Simulation summary

1. trigonal ordered W$_{0.5}$Mo$_{0.5}$Se$_{2}$ (P$\bar{3}$m1), (0001) face, Se-terminated, with W, Se, Se and Mo beneath, from the bulk band edges: r²SCAN+rVV10 ionization energy 5.08 eV
2. double perovskite YBa$_{2}$SbO$_{6}$ (Fm$\bar{3}$m), lanthanum on the barium site ($\mathrm{La_{Ba}}$): r²SCAN with HSE06 band edges zero phonon line (hole capture at charge -1) 4.05 eV, relaxation energy (hole capture at charge -1) 1.31 eV, mean phonon energy (hole capture at charge -1) 61 meV, lower bound on the Huang Rhys factor (hole capture at charge -1) 21.6, classical barrier to nonradiative capture (hole capture at charge -1) 1.43 eV, emission peak if radiative (hole capture at charge -1) 2.74 eV